DFT results

a hydrogen-like model (on r2SCAN+rVV10's band mass) run on NaYTe₂ (R-3m), Na vacancy finished: acceptor ionization energy = 0.04 eV, depth of the deepest CTL from the closest band edge = 0.04 eV
r2SCAN+rVV10, against HSE06's band edges run on KYTe₂ (R-3m), Sb dopant on a Te site finished: acceptor ionization energy = 0.69 eV, depth of the deepest CTL from the closest band edge = 0.69 eV
r2SCAN, against HSE06's band edges run on InAlS₃ (C2/m), P dopant on a S site finished: acceptor ionization energy = 0.64 eV, depth of the deepest CTL from the closest band edge = 0.64 eV